Calculated properties

formula & space group & case & method & remark & step-step interaction coefficient A (energy per unit length A/w², terrace width w) [meV Å] \\
\hline
W & Im$\bar{3}$m & step along the [01$\bar{1}$] direction, of the type produced by an offcut toward (111), on the (211)-oriented surface, not reconstructed, height of one monolayer & r2SCAN+rVV10 on rescaled PBEsol geometries & not checked against measurements; not converged with the slab's thickness or the k-mesh; run without spin, though a magnetic state lies lower; not resolved from the numerical error & -703 \\
TiN & Fm$\bar{3}$m & open step (edge ∥ [11$\bar{2}$]) on the (111) surface (Ti termination), not reconstructed, height of one monolayer & RPBE on rescaled PBEsol geometries & not checked against measurements; the unreconstructed terrace may be unstable against steps; fitted to a few narrow terraces & 698 \\